Calculated properties

PtCuAl2 (P2/m)
functional: MACE-MPA-0 (machine-learned potential)
volume: 14.3 Å^3/atom

ordered Sc0.5In0.5N (Pna21)
functional: GGA-PBEsol
formation enthalpy: -0.89 eV atom⁻¹

silicon carbide (SiC) (Amm2), +3% (001) biaxial strain, out-of-plane dimension fixed
functional: Tersoff (force field)
strain-induced change in total energy: 28.00 meV per atom
mean in-plane stress σ_∥ (positive = tensile): 13.02 GPa

Th2N2BrCl (P21/m), (001) in-plane biaxial strain of +1.5%
functional: r2SCAN meta-GGA
lattice parameter a: 7.466 angstrom
b-axis lattice constant: 4.156 angstrom
lattice parameter c: 8.122 angstrom
mass density: 8.005 g/cc
average nearest-neighbor distance: 2.644 angstrom
minimum first-shell distance around Br: 3.323 angstrom

ordered NaI0.75Cl0.25 (Pm-3m)
functional: GGA-PBE
volume: 32.3 Å^3/atom

Sc4YN5 (I4/mmm), +0.5% uniaxial strain parallel to [001]
functional: GGA-PBEsol
volume: 11.9 Å^3/atom

Sc5GaN6 (P4/mmm)
functional: GGA-PBEsol
formation enthalpy: -1.74 eV atom⁻¹

NiAs-type molybdenum mononitride (P63/mmc), P = 5 GPa
functional: GGA-PBE
volumetric strain: -1.388 %

As4P3I3, isolated sheet, in-plane ε_xx = ε_yy = +2%
functional: r2SCAN meta-GGA
calculated electronic band gap: 0.30 eV

Tb2BiO2 (I4/mmm), (100) in-plane biaxial strain of +3%
functional: PET-OMat-S (machine-learned potential)
strain-induced change in total energy: 13.41 meV per atom
mean in-plane stress σ_∥ (positive = tensile): 3.340 GPa

HfCo2 (Fd-3m)
functional: GGA-PBEsol
total DOS at the Fermi energy: 1.313 states/eV per atom

Ba2TiSnO6 (Pmm2), (001) in-plane biaxial strain of -0.75%
functional: GGA-PBE
calculated electronic band gap: 1.91 eV